Simulation summary

| Compound | Space group | System | Theory | Remark | Hole mobility μ_⊥ at room temperature (perpendicular to the strain plane) [cm2/V·s] |
|---|---|---|---|---|---|
| B2NP | P3m1 | - | PBEsol on HSE06 bands + spin-orbit coupling | doubtful | 504.8 |
| HfSnS₄ | P3m1 | +0.75% (0001) biaxial strain | PBEsol on HSE06 bands + spin-orbit coupling | doubtful | 24.35 |
| GeSi3 | P-6m2 | - | PBEsol on HSE06 bands + spin-orbit coupling | - | 1475 |
| WSSe | P-3m1 | -1.6% (0001) biaxial strain | PBEsol on HSE06 bands + spin-orbit coupling | doubtful | 151.9 |
| Sc3InN4 | Pmmm | - | PBEsol on HSE06 bands + spin-orbit coupling | doubtful | 197.4 |
| GaBP₂ | R3m | +1.5% (10-10) biaxial strain | PBEsol on HSE06 bands + spin-orbit coupling | doubtful | 1198 |